Calculated properties

r2SCAN meta-GGA gives an In atom (bonded to 5 O; 3.66 Å from the defect) at interstitial H (charge -1; as H on metal; nearest metals In at 1.8 Å, In at 1.9 Å, Zn at 2.7 Å, Zn at 3.4 Å and In at 3.4 Å) in amorphous In-Ga-Zn oxide (In:Ga:Zn = 5:1:3) (remark: such values missed their lab check, which had only other elements; a learned potential made the glass; usually not the lowest form at this charge; includes a lasting rearrangement of the glass) a ¹¹⁵In NQCC (C_Q) of -187 MHz and an EFG asymmetry parameter η of 0.86.
HSE06 on r²SCAN geometries gives an O atom (bonded to 2 Ga and 1 Zn; 3.46 Å from the defect) at interstitial H (charge +1; as a hydroxyl; nearest metals Ga at 2.5 Å, Ga at 2.5 Å, Ga at 3.3 Å, Zn at 3.4 Å and Ga at 3.5 Å) in amorphous InGaZnO_x (In/Ga/Zn molar ratio 1/3/2) (remark: such values missed their lab check; a learned potential made the glass) a ¹⁷O quadrupolar coupling constant C_Q of 5.72 MHz.
ωB97M-V/SMD//B3LYP-D4 predicts that the aqueous cleavage of the Si-C bond of Si(OH)3-CF3 (a cluster model of a low-k film, as made or after a plasma) by F⁻ (plus 3 explicit H2O, etchant conc. 1 M, proceeding associatively) (remark: this method missed its lab check) has a Δ‡G at 25 °C (greatest increase from the reactants or any preceding local minimum) of 67.6 kJ/mol, a log10 of the per-bond transition state theory rate in s⁻¹ at 25 °C in 1 M etchant of 1.0 and an Eyring log(k_2/M⁻¹ s⁻¹) per bond at 25 °C and infinite dilution of 5.2.
rev-vdW-DF2 gives AlCl2I adsorbate on Ni2Al3(10-11), Al-terminated (remark: this method missed its lab check) an adsorbate binding energy (negative = attractive) of -2.71 eV and a reaction energy to form it from solid aluminum and gaseous HCl, HI and H2 of -5.61 eV.